B2GP-PLYP-D3(BJ)//ωB97X-D3(BJ) predicts that the removal of one hydrogen atom from an isolated Co(O)H molecule to leave CoO (remark: not checked against measurements; spin-contaminated) has a bond dissociation energy (BDE) at 0 K of 3.11 eV.

harmonic transition-state theory on r2SCAN+rVV10//rev-vdW-DF2 gives the CH<sub>2</sub>CH* → C<sub>2</sub>H<sub>2</sub>* + H* step on the Si-terminated PtSi(011) slab (axes b < a < c) (remark: the same calculation in rev-vdW-DF2 missed its lab check on barriers) a log10 of the rate constant of the forward reaction in s⁻¹ at 200 °C of -2.3, a log10 of the rate constant of the forward reaction in s⁻¹ at 300 °C of 0.2, a log10 of the rate constant of the forward reaction in s⁻¹ at 400 °C of 1.9 and a log10 of the reverse rate coefficient in s⁻¹ per surface site at 300 °C, for unit coverages of the reacting species of -1.4.

HISS gives As replacing Si complexed with a vacant O site in alpha-quartz silicon dioxide [P3<sub>2</sub>21, No. 154] (net spin 1 μB at charge +2 and 0 μB at charge +1, in a metastable form at charge +1) (remark: it has rearranged away from the named sites; an unsure charge correction; such values missed their lab check) a structural relaxation energy of the q = +2 state from the atomic positions of the q = +1 state of 1.29 eV, a Huang–Rhys factor S for relaxation in charge state +2 from the geometry of charge state +1 of 33, an accepting-mode phonon energy ħΩ for charge state +2, along the +2/+1 configuration coordinate of 32 meV, a structural relaxation energy of the q = +1 state from the atomic positions of the q = +2 state of 1.49 eV, a Huang–Rhys factor S for relaxation in charge state +1 from the geometry of charge state +2 of 36 and an accepting-mode phonon energy ħΩ for charge state +1, along the +2/+1 configuration coordinate of 35 meV.

harmonic transition-state theory on RPBE//rev-vdW-DF2 gives the dissociation of adsorbed CH<sub>2</sub>NH<sub>2</sub> into adsorbed CH<sub>2</sub>NH and H on the Al/Ni-terminated NiAl(110) surface a log10 of the rate constant of the forward reaction in s⁻¹ at 200 °C of 3.0, a log10 of the rate constant of the forward reaction in s⁻¹ at 300 °C of 4.8, a log10 of the rate constant of the forward reaction in s⁻¹ at 400 °C of 6.0 and a log10 of the reverse rate coefficient in s⁻¹ per surface site at 300 °C, for unit coverages of the reacting species of 5.9.

RPBE predicts that Cl at the asymmetric 35.4° grain boundary (1 -4 1)/(-11 -4 5) (Σ27) in L12 Al3Sc (lowest arrangement found, 1.88 solute atoms per nm²) (remark: not checked against measurements; the solute changed the boundary's structure; a lower structure may exist) has a mean E<sub>seg</sub> per solute atom (vs. most stable site in bulk Al<sub>3</sub>Sc, negative = bound) of -4.21 eV.

RPBE gives hcp Re [P63/mmc] (remark: not checked against measurements; the lattice has imaginary phonons at 295 K in one or more functionals) a Fermi surface area (both spin channels included) of 50.2 Å⁻², a v<sub>F</sub> (Fermi-surface average) of 6.76 ×10⁵ m/s and a Fermi-level DOS per atom of 0.776 states/(eV atom).

r2SCAN+rVV10 predicts that the reaction Hf(MeCp)2Me(OMe) → C14H19HfO* + H* (by C-H scission; Hf(MeCp)2Me(OMe) = methoxo(methyl)bis(methylcyclopentadienyl)hafnium) at a full inhibitor layer of 3-hexyne (bound by hexyne → C6H9* + ½ H2; 3.4 per nm²), less one molecule per cell, on bare W(110) (1.48 nm² cell) (remark: not checked against measurements) has a reaction energy from the separated reactants to the adsorbed products of -0.98 eV.

r²SCAN gives an O atom (bonded to 1 In and 3 Zn; 3.21 Å from the defect) at an O vacancy holding one H (charge +1; as H on metal; the missing O was bonded to 1 In and 2 Zn; nearest metals Zn at 1.9 Å, In at 2.0 Å, Zn at 2.0 Å, In at 3.2 Å and Zn at 3.3 Å) in indium zinc oxide (amorphous, 1 In per 2 Zn) (remark: such values missed their lab check; a learned potential made the glass) a ¹⁷O quadrupole coupling C_Q (eQV_zz/h) of -2.49 MHz and an EFG asymmetry parameter η of 0.17.

HSE06-D3(BJ)//r2SCAN+rVV10 gives the reaction GeH4(g) → GeH3* + H* (dissociative adsorption) at neighbouring atoms of two dimers in one row (bare Ge and bare Ge) on clean Ge(001)-2x1 (2.56 nm² cell) (remark: r2SCAN+rVV10 missed its lab check on barriers) an activation barrier relative to the adsorbed state of 0.73 eV, an E<sub>TS</sub> relative to separated reactants of 0.24 eV, a ΔE‡_rev of 1.73 eV and an overall activation energy, largest rise from any state to a later one of 0.73 eV.

transition-state theory on optB88-vdW//r2SCAN+rVV10 (no better than guessing on published processes) predicts that the initial uptake of Mo(C6H6)2 with no inhibitor on bare Mo(110) vs. a-SiO<sub>2</sub> (4.1 OH/nm²) (precursor at 10 Pa) (remark: r2SCAN+rVV10 missed its lab check on sticking probabilities; first steps on ideal surfaces, not a film's selectivity; one patch of a glass that a learned potential made; the limits are for a further step that takes 1 s or no time; the slab has a lower form; this approach missed its lab check on selectivity; uptake on Mo(110) may be too high; uptake on SiO2 may be too low) has a lower bound on the uptake rate on Mo(110) relative to that on SiO<sub>2</sub> at 150 °C, as log10 of 0.0, a lower bound on the uptake rate on Mo(110) relative to that on SiO<sub>2</sub> at 250 °C, as log10 of 0.5, a lower bound on the uptake rate on Mo(110) relative to that on SiO<sub>2</sub> at 350 °C, as log10 of 1.0, an upper limit of the common logarithm of the uptake rate on Mo(110) divided by that on SiO<sub>2</sub>, 150 °C of 3.4, an upper limit of the common logarithm of the uptake rate on Mo(110) divided by that on SiO<sub>2</sub>, 250 °C of 6.2 and an upper limit of the common logarithm of the uptake rate on Mo(110) divided by that on SiO<sub>2</sub>, 350 °C of 8.1.

HSE06+rVV10 on r2SCAN+rVV10 geometries gives one Cs atom on free-standing pristine hexagonal bilayer SiO2 (remark: the same calculation in r2SCAN+rVV10 missed its lab check) an E<sub>ads</sub> at the most favorable site, referenced to the isolated atom, positive for binding of 0.60 eV and a saddle-point energy for passing through, measured from the free-atom limit of 2.23 eV.

RPBE//rev-vdW-DF2 predicts that CH<sub>3</sub>CH<sub>2</sub>CH* on the N-terminated ε-TaN(10-11) surface (remark: the same calculation in rev-vdW-DF2 missed its lab check) has a formation energy relative to CH<sub>4</sub>(g) and H<sub>2</sub>(g) of 2.10 eV.